Simulation summary

At the rev-vdW-DF2 level, Rh(MeCp) adsorbed on Rh(111) shows a nearest-neighbor distance from adsorbate Rh to surface Rh of 2.52 Å, a largest Rh-C bond length inside the adsorbate of 2.22 Å and a length of the longest C-C bond within the adsorbed species of 1.49 Å.